DFT results

Q: What does HSE06 give for Ga-site Al paired with Ga-site Fe in monoclinic gallium oxide (charge +1, spin 2, on the Ga site with 6 O at a mean 2.00 Å and the Ga site with 6 O at a mean 2.00 Å, about C1 symmetry, nucleus: O with 1 Fe at 1.86 Å and 2 Ga at 1.88 to 1.89 Å, 1.86 Å from the atom with the most spin) (remark: the ground state is unsure)?
A: The Np↑ − Np↓ in the atom's PAW sphere is 0.030 electrons.